Computed values

Task: estimate the rev-vdW-DF2 result for the HCO adsorbate on W(110).
Answer: shortest C–W bond length between adsorbate and surface 2.13 Å, shortest O–W bond length between adsorbate and surface 2.05 Å, C–H bond length in the adsorbate 1.10 Å and C–O bond length in the adsorbate 1.47 Å